Computed values

YNiHgSi2 in I-4m2 | PBEsol (remark: without LO-TO splitting) | top optical phonon: 480 cm⁻¹